When WMoN2 in P-3m1 ((3,3) superlattice) is calculated with PBE, the DOS within ~0.4 eV of E_F is 0.462 states/eV per atom.